formula & case & method & remark & 0 K thermochemical limit for the reaction [eV] \\
\hline
the gas-phase dissociative electron attachment e⁻ + InMe2(dmp) → InMe2⁻ + dmp & dmp: 3-dimethylaminopropyl & B2GP-PLYP-D3(BJ)//ωB97X-D3(BJ) & not checked against measurements & 2.05 \\
the gas-phase ion-pair formation e⁻ + NHEt → CH2=NH⁺ + CH3⁻ + e⁻ & parent molecule: ethylaminyl radical & PBE0-D3(BJ)//ωB97X-D3(BJ) & not checked against measurements & 10.84 \\